Q: What does r2SCAN+rVV10 give for BN in Fmm2?
A: The net magnetic moment is 0.00 μB per atom.

Q: What does r²SCAN give for TaAu3 in No. 129?
A: The net magnetic moment is 0.00 μB per atom.

Task: estimate the r²SCAN result for Fe7Ga in No. 139.
Answer: net magnetic moment 2.23 μB per atom

Q: What does r²SCAN give for elpasolite Rb2NaAlF6 in No. 225?
A: The net magnetic moment is 0.00 μB per atom.

Q: What does r²SCAN give for La4P3Br in No. 166?
A: The net magnetic moment is 0.00 μB per atom.

Task: estimate the r2SCAN+rVV10 result for Hf5Sn2 in No. 72.
Answer: net magnetic moment 0.00 μB per atom

Task: estimate the HSEsol result for BaS2 in No. 15.
Answer: net magnetic moment 0.00 μB per atom

Task: estimate the r²SCAN result for Gd3AlO6 in Cmc21 (remark: the magnetic order is undecided).
Answer: net magnetic moment 0.70 μB per atom

Q: What does r²SCAN give for MgCuAs in No. 129?
A: The net magnetic moment is 0.00 μB per atom.

Task: estimate the r2SCAN+rVV10 result for Sr2Au3Bi in No. 69.
Answer: net magnetic moment 0.00 μB per atom

Q: What does r²SCAN give for CuZn3InS5 in P1?
A: The net magnetic moment is 0.00 μB per atom.

Q: What does r2SCAN+rVV10 give for La3Co2Sn7 in No. 65?
A: The net magnetic moment is 0.11 μB per atom.

Task: estimate the HSE06+D3 result for Sb2S3 in No. 62.
Answer: net magnetic moment 0.00 μB per atom

Q: What does r2SCAN+rVV10 give for I-Cu2WS4 in No. 121?
A: The net magnetic moment is 0.00 μB per atom.

Task: estimate the r2SCAN+rVV10 result for Li2SiS3 in No. 9.
Answer: net magnetic moment 0.00 μB per atom

Q: What does r²SCAN give for TiTa2C3 in No. 164?
A: The net magnetic moment is 0.00 μB per atom.